Calculated properties

TaNbC in P3m1, #156 by PBEsol -> V/N 13.7 Å³ per atom
W2RuPt in Pmm2 by PBEsol -> formation energy from the elements -0.13 eV atom⁻¹
A15 V3Sb by MACE-MPA-0 (machine-learned potential) -> formation energy from the elements -0.16 eV atom⁻¹
B2 RhY by optB88-vdW (remark: without LO-TO splitting) -> highest Γ-point phonon frequency 139 cm^-1
rock-salt CaSe in Fm-3m by optB88-vdW -> CBM effective mass 0.39 m₀
SrMg2Sb2 in P-3m1, #164 by r²SCAN -> theoretical E_g (direct) 2.092 eV
CdZnSeTe in R3m by PBEsol -> K_0 48 GPa
GaAl2P3 in I-4m2, #119, +1.6% axial strain along [001] at fixed cross-section by LDA -> theoretical E_g (direct) 1.749 eV